LaYCN2O2 (space group P3m1); SevenNet-l3i5 (machine-learned potential); energy of formation: -2.2 eV/atom
tetragonal LiCa2PSe (space group P4/mmm, No. 123); hybrid DFT (HSE06); calculated band gap: 2.0 eV
γ′-NbCo3; DFT-PBEsol; energy of formation: -0.2 eV/atom; vs experiment: NbCo3 (phase not stated): formation enthalpy -0.153 eV/atom (298 K)
monoclinic BaSrBi10 (space group C2/m, No. 12), [010]–[100] shear strain: +2.25%; PET-OMat-S (machine-learned potential) (remark: doubtful: it relaxed to a cell whose proportions differ from the given one's by over 8%); lowest optical phonon at the zone centre (negative if imaginary): 17.12 cm⁻¹
orthorhombic Ti5Cu (space group Cmmm, No. 65), lattice parameters set to V5Cu values; hybrid DFT (HSE06); calculated band gap: 0.0 eV
K2MgTe2 (space group Ibam); DFT (r2SCAN); mean electron mass: 0.26 m_e
hexagonal MgCuP (space group P-62m, No. 189); DFT-PBEsol; volume: 14 Å³/atom
rhombohedral Ge8S3Se4Te (space group R3m, No. 160); PET-MAD-S 1.6 (machine-learned potential); volume: 23 Å³/atom